RhNiAsO6 [P-31c] / r2SCAN+U / mean on site force constant (Ni): 138 N/m / mean on site force constant (Rh): 626 N/m / mean on site force constant (As): 405 N/m / mean on site force constant (O): 246 N/m